Simulation summary

- Ca$_2$BN$_2$ (I4/mmm): r2SCAN E$_f$ -1.12 eV atom⁻¹
- Ra$_2$NpO$_2$(PO$_4$)$_2$ (C2/m): r²SCAN+U E$_f$ -3.06 eV atom⁻¹